Computed values

When hexagonal VAlB₄ [P6/mmm] is calculated with DFT-r2SCAN, the d_NN(B–B) is 1.70 Å, the shortest V–B bond length is 2.35 Å and the shortest Al–B bond length is 2.36 Å.

When orthorhombic Pd₆Au₅Zn [Cmmm] is calculated with DFT-r2SCAN, the shortest Pd–Zn bond length is 2.66 Å and the shortest Pd–Au bond length is 2.70 Å.

When monoclinic RbNaLaBr₅ [C2/c] is calculated with r2SCAN+rVV10, the shortest Na–Br bond length is 2.76 Å, the shortest La–Br bond length is 2.91 Å and the shortest Rb–Br bond length is 3.35 Å.

We ran DFT-r2SCAN on BaCa3Rh [Pmma] and found that its shortest Ca–Rh bond length is 2.78 Å and its shortest Ba–Ca bond length is 4.05 Å.